{"formula": "P21/c Hf₀.₅Zr₀.₅O₂ with 6.25% of the cations replaced by Si", "case": "film constrained in plane to the (001) net of the polar phase, biaxially strained by +1%, own lowest-energy orientation, alloy modeled by one Hf₁₅Zr₁₅Si₂O₆₄ SQS", "xc": "r²SCAN+rVV10", "remark": "not checked against measurements", "one third of the trace of the static dielectric tensor at fixed strain": 18.0, "static permittivity normal to the film at fixed strain, with its long axis in the film's plane and its twofold axis in the film's plane": 20.4, "one third of the trace of the optical dielectric tensor": 4.62, "lowest principal low-frequency permittivity at constant strain, electronic plus ionic": 15.4, "intermediate principal component of the static permittivity tensor (clamped)": 18.0, "largest principal static dielectric constant at fixed strain": 20.5}
{"formula": "t-ZrO₂:Zn (P42/nmc) with 9.38% Zn on the cation sublattice and 4.69% charge-compensating V_O on the O sublattice", "case": "zero stress, one Zr₂₉Zn₃O₆₁ special quasirandom structure (SQS)", "xc": "DFT-LDA", "remark": "the same calculation in r2SCAN+rVV10 missed its lab check; the tetragonal cell is distorted, and is tetragonal only on average", "one third of the trace of the static dielectric tensor at fixed strain": 27.8, "lowest principal low-frequency permittivity at constant strain, electronic plus ionic": 25.4, "intermediate principal component of the static permittivity tensor (clamped)": 27.6, "largest principal static dielectric constant at fixed strain": 30.3}
{"formula": "P21/c HfO₂ with 3.12% of the cations replaced by Ti", "case": "zero stress, one Hf₃₁TiO₆₄ special quasirandom structure (SQS)", "xc": "DFT (PBEsol)", "one third of the trace of the static dielectric tensor at fixed strain": 18.9, "lowest principal low-frequency permittivity at constant strain, electronic plus ionic": 15.3, "intermediate principal component of the static permittivity tensor (clamped)": 19.5, "largest principal static dielectric constant at fixed strain": 21.8}
{"formula": "t-phase (P42/nmc) ZrO₂ with an uncompensated O-vacancy concentration of 3.12% of O sites", "case": "no external stress, supercell composition Zr₃₂O₆₂", "xc": "DFT-LDA", "remark": "the same calculation in r2SCAN+rVV10 missed its lab check", "one third of the trace of the static dielectric tensor at fixed strain": 41.1, "lowest principal low-frequency permittivity at constant strain, electronic plus ionic": 20.6, "intermediate principal component of the static permittivity tensor (clamped)": 50.2, "largest principal static dielectric constant at fixed strain": 52.5}
{"formula": "perovskite-structured CaZrO₃", "case": "(110)-oriented film under +2% biaxial strain, Pnma phase, pseudocubic axes with a ≤ b, single domain, constant strain, T = 0 K", "xc": "DFT (PBEsol)", "remark": "not checked against measurements", "isotropic average of the static dielectric tensor": 53.8, "static dielectric constant εs normal to the film plane": 32.4, "static k-value in the a direction": 31.7, "static dielectric tensor component εbb": 31.7, "static relative permittivity along the c axis": 98.0}
{"formula": "a (110) superlattice of perovskite SrTiO3 and SrZrO3", "case": "1 and 1 cation planes in turn, stress-free, space group P21, pseudocubic axes a ≤ b, single domain at 0 K and fixed strain", "xc": "r²SCAN+rVV10 with PBEsol's Born charges and ε∞", "remark": "this method missed its lab check; the cell is polar, so this may be a frozen ferroelectric's response; omits the quantum motion that keeps real SrTiO3 non-polar", "isotropic average of the static dielectric tensor": 42.9, "out-of-plane εs": 58.3, "static k-value in the a direction": 52.8, "static dielectric tensor component εbb": 49.9, "static relative permittivity along the c axis": 26.1}
{"formula": "Sc:HfO₂, monoclinic P21/c, with Sc on 6.25% of cation sites, compensating V_O on 1.56% and uncompensated V_O on 1.56% of O sites", "case": "zero stress, one Hf₃₀Sc₂O₆₂ special quasirandom structure (SQS)", "xc": "DFT (PBEsol)", "remark": "not checked against measurements", "one third of the trace of the static dielectric tensor at fixed strain": 18.2, "one third of the trace of the optical dielectric tensor": 5.12, "lowest principal low-frequency permittivity at constant strain, electronic plus ionic": 15.3, "intermediate principal component of the static permittivity tensor (clamped)": 18.9, "largest principal static dielectric constant at fixed strain": 20.6}
{"formula": "polar orthorhombic (Pca21) Hf₀.₅Zr₀.₅O₂ with Ba on 6.25% of the cation sites and Ta on 12.5% of the cation sites", "case": "zero stress, one Hf₁₃Zr₁₃Ta₄Ba₂O₆₄ special quasirandom structure (SQS)", "xc": "HSE06 hybrid DFT", "one third of the trace of the static dielectric tensor at fixed strain": 26.6, "static dielectric constant along the long a axis at fixed strain": 22.7, "strain-clamped static dielectric constant εbb": 29.4, "static dielectric constant along the polar c axis at fixed strain": 27.7}
{"formula": "perovskite SrTiO₃ with 1 Ga and 1 Nb both substituting for Ti per 4 formula units", "case": "minimum-energy configuration among those sampled, fully optimized, P4 symmetry, a ≤ b ≤ c in pseudocubic notation, monodomain, clamped-cell response at 0 K", "xc": "r²SCAN+rVV10 with PBEsol's Born charges and ε∞", "remark": "this method missed its lab check; functionals disagree over twofold along one direction; functionals disagree on whether it's polar; the cell is polar, so this may be a frozen ferroelectric's response; omits the quantum motion that keeps real SrTiO3 non-polar", "isotropic average of the static dielectric tensor": 202, "static k-value in the a direction": 243, "static dielectric tensor component εbb": 243, "static relative permittivity along the c axis": 120}
{"formula": "Pb-doped polar orthorhombic ZrO₂ (Pca2₁) with Pb on 6.25% of cation sites and charge-compensating vacancies on 3.12% of O sites", "case": "zero stress, one Zr₃₀Pb₂O₆₂ special quasirandom structure (SQS)", "xc": "r2SCAN meta-GGA", "one third of the trace of the static dielectric tensor at fixed strain": 26.9, "static dielectric constant along the long a axis at fixed strain": 23.6, "strain-clamped static dielectric constant εbb": 27.5, "static dielectric constant along the polar c axis at fixed strain": 29.5}
{"formula": "monoclinic (P21/c) Hf0.5Zr0.5O2 with Mg on 3.12% of the cation sites, compensating vacancies on 1.56% of the O sites and uncompensated vacancies on 3.12% of the O sites", "case": "stress-free, one quasi-random Zr16Hf15MgO61 cell", "xc": "DFT-LDA", "remark": "not checked against measurements; the gap is narrow, which makes responses unsure", "one third of the trace of the static dielectric tensor at fixed strain": 19.1, "one third of the trace of the optical dielectric tensor": 5.93, "lowest principal low-frequency permittivity at constant strain, electronic plus ionic": 15.4, "intermediate principal component of the static permittivity tensor (clamped)": 19.4, "largest principal static dielectric constant at fixed strain": 22.5}
{"formula": "anatase TiO2 with 1 Ga for Ti and 1 interstitial H in 16 formula units", "case": "lowest arrangement found, stress-free, space group P1, the ideal anatase cell's axes a ≤ b, single domain at 0 K and fixed strain", "xc": "DFT (PBEsol)", "remark": "the same calculation in r2SCAN+rVV10 missed its lab check", "isotropic average of the static dielectric tensor": 48.5, "static k-value in the a direction": 58.7, "static dielectric tensor component εbb": 59.4, "static relative permittivity along the c axis": 27.4}
{"formula": "TiO₂:Ga (rutile, 2 Ga_Ti + 1 V_O in 24 f.u.)", "case": "lowest arrangement found, stress-free, space group Amm2, the ideal rutile cell's axes a ≤ b, single domain at 0 K and fixed strain", "xc": "r²SCAN+rVV10 with PBEsol's Born charges and ε∞", "remark": "this method missed its lab check; functionals disagree over twofold along one direction; undoped rutile TiO2 comes out much too soft", "isotropic average of the static dielectric tensor": 238, "static k-value in the a direction": 155, "static dielectric tensor component εbb": 155, "static relative permittivity along the c axis": 403}
{"formula": "indium and niobium co-doped tetragonal-phase ZrO₂ (P42/nmc), at 12.5% and 12.5% of cation sites, respectively", "case": "zero stress, one Zr₂₄In₄Nb₄O₆₄ special quasirandom structure (SQS)", "xc": "DFT-LDA", "remark": "the same calculation in r2SCAN+rVV10 missed its lab check; functionals disagree widely", "one third of the trace of the static dielectric tensor at fixed strain": 56.6, "lowest principal low-frequency permittivity at constant strain, electronic plus ionic": 19.5, "intermediate principal component of the static permittivity tensor (clamped)": 59.1, "largest principal static dielectric constant at fixed strain": 91.3}
{"formula": "vacancy-compensated Ba-doped Hf₀.₇₅Zr₀.₂₅O₂ (monoclinic, P21/c) with 3.12% Ba on cation sites and 1.56% vacancies on O sites", "case": "zero stress, one Hf₂₃Zr₈BaO₆₃ special quasirandom structure (SQS)", "xc": "r2SCAN meta-GGA", "one third of the trace of the static dielectric tensor at fixed strain": 18.7, "lowest principal low-frequency permittivity at constant strain, electronic plus ionic": 15.6, "intermediate principal component of the static permittivity tensor (clamped)": 19.8, "largest principal static dielectric constant at fixed strain": 20.6}
{"formula": "dual cation-doped m-Hf₀.₅Zr₀.₅O₂ (P21/c) with La on 6.25% and Ti on 3.12% of cation sites and charge-compensating vacancies on 1.56% of O sites", "case": "zero stress, one Zr₁₅Hf₁₄La₂TiO₆₃ special quasirandom structure (SQS)", "xc": "HSE06 hybrid DFT", "one third of the trace of the static dielectric tensor at fixed strain": 19.4, "lowest principal low-frequency permittivity at constant strain, electronic plus ionic": 16.8, "intermediate principal component of the static permittivity tensor (clamped)": 19.9, "largest principal static dielectric constant at fixed strain": 21.6}
{"formula": "calcium and tungsten co-doped tetragonal-phase ZrO₂ (P42/nmc), at 6.25% and 6.25% of cation sites, respectively", "case": "zero stress, one Zr₂₈Ca₂W₂O₆₄ special quasirandom structure (SQS)", "xc": "r²SCAN+rVV10", "remark": "this method missed its lab check", "one third of the trace of the static dielectric tensor at fixed strain": 44.7, "lowest principal low-frequency permittivity at constant strain, electronic plus ionic": 22.1, "intermediate principal component of the static permittivity tensor (clamped)": 45.5, "largest principal static dielectric constant at fixed strain": 66.7}
{"formula": "TiO₂ in the rutile structure with Ti partially replaced by Ga and Ta (4 and 4, respectively, in 8 formula units)", "case": "lowest arrangement found, stress-free, space group P-421m, the ideal rutile cell's axes a ≤ b, single domain at 0 K and fixed strain", "xc": "r²SCAN+rVV10 with PBEsol's Born charges and ε∞", "remark": "this method missed its lab check; undoped rutile TiO2 comes out much too soft", "isotropic average of the static dielectric tensor": 30.5, "static k-value in the a direction": 34.1, "static dielectric tensor component εbb": 34.1, "static relative permittivity along the c axis": 23.3}
{"formula": "Si-doped rutile TiO₂ (1 Si replacing Ti in 16 formula units)", "case": "stress-free, space group Fmmm, the ideal rutile cell's axes a ≤ b, single domain at 0 K and fixed strain", "xc": "DFT-LDA", "remark": "the same calculation in r2SCAN+rVV10 missed its lab check; functionals disagree on whether it's polar; undoped rutile TiO2 comes out much too soft", "isotropic average of the static dielectric tensor": 178, "static k-value in the a direction": 128, "static dielectric tensor component εbb": 128, "static relative permittivity along the c axis": 279}
{"formula": "TiO₂ in the rutile structure with Ti partially replaced by Nd and Ta (1 and 1, respectively, in 8 formula units)", "case": "lowest-energy arrangement identified, unstressed, P1, a ≤ b in the ideal rutile setting, single-domain constant-strain response at 0 K", "xc": "r²SCAN+rVV10 with PBEsol's Born charges and ε∞", "remark": "this method missed its lab check; functionals give different forms of the rutile cell; functionals disagree over twofold along one direction; the cell is polar, so this may be a frozen ferroelectric's response; undoped rutile TiO2 comes out much too soft", "isotropic average of the static dielectric tensor": 70.8, "static k-value in the a direction": 55.6, "static dielectric tensor component εbb": 72.1, "static relative permittivity along the c axis": 84.8}
{"formula": "perovskite SrTiO3 with 1 Al for Ti and 1 Nb for Ti in 4 formula units", "case": "lowest arrangement found, stress-free, space group P4/m, pseudocubic axes a ≤ b ≤ c, single domain at 0 K and fixed strain", "xc": "DFT (PBEsol)", "remark": "the same calculation in r2SCAN+rVV10 missed its lab check; functionals disagree over twofold along one direction; omits the quantum motion that keeps real SrTiO3 non-polar", "isotropic average of the static dielectric tensor": 168, "static k-value in the a direction": 146, "static dielectric tensor component εbb": 146, "static relative permittivity along the c axis": 212}
{"formula": "tetragonal (P42/nmc) Hf0.5Zr0.5O2 with Lu on 6.25% of the cation sites and compensating vacancies on 1.56% of the O sites", "case": "clamped to the polar phase's (001) plane at -2% biaxial strain, in its own lowest orientation, one quasi-random Hf15Zr15Lu2O63 cell", "xc": "r2SCAN meta-GGA", "remark": "the same calculation in r2SCAN+rVV10 missed its lab check", "one third of the trace of the static dielectric tensor at fixed strain": 40.2, "clamped out-of-plane static dielectric constant with the c axis lying in the film plane": 53.1, "lowest principal low-frequency permittivity at constant strain, electronic plus ionic": 19.9, "intermediate principal component of the static permittivity tensor (clamped)": 46.6, "largest principal static dielectric constant at fixed strain": 54.1}
{"formula": "vacancy-compensated Y-doped ZrO₂ (monoclinic, P21/c) with 6.25% Y on cation sites and 1.56% vacancies on O sites", "case": "film constrained in plane to the (111) net of the polar phase, biaxially strained by +1%, own lowest-energy orientation, alloy modeled by one Zr₃₀Y₂O₆₃ SQS", "xc": "DFT-LDA", "remark": "not checked against measurements", "one third of the trace of the static dielectric tensor at fixed strain": 20.4, "clamped out-of-plane static dielectric constant, long axis tilted ~55° and 2-fold axis ~55° from the film normal, the normal lying within the obtuse angle": 21.1, "one third of the trace of the optical dielectric tensor": 5.39, "lowest principal low-frequency permittivity at constant strain, electronic plus ionic": 18.4, "intermediate principal component of the static permittivity tensor (clamped)": 20.7, "largest principal static dielectric constant at fixed strain": 22.0}
{"formula": "vacancy-compensated Nd-doped HfO₂ (monoclinic, P21/c) with 18.8% Nd on cation sites and 4.69% vacancies on O sites", "case": "zero stress, one Hf₂₆Nd₆O₆₁ special quasirandom structure (SQS)", "xc": "DFT (PBEsol)", "one third of the trace of the static dielectric tensor at fixed strain": 19.2, "lowest principal low-frequency permittivity at constant strain, electronic plus ionic": 16.9, "intermediate principal component of the static permittivity tensor (clamped)": 19.3, "largest principal static dielectric constant at fixed strain": 21.4}